First-principles data

With LAK on r2SCAN geometries, we obtain for an O atom (of a hydroxyl; neighbours Zn at 2.01 Å (which has 4 O), Ga at 2.15 Å (5 O), In at 2.30 Å (5 O); H at 0.993 Å; 0.99 Å from the defect) at interstitial H (charge +1; as a hydroxyl; nearest metals Zn at 2.5 Å, Ga at 2.6 Å, Zn at 2.6 Å, In at 2.6 Å and In at 2.8 Å) in low-density a-InGaZnO4 model with ρ = 4.75 g·cm⁻³ (remark: such values missed their lab check; a learned potential made the glass) a ¹⁷O C_Q of -4.39 MHz and an asymmetry η_Q of the quadrupole coupling tensor of 0.41.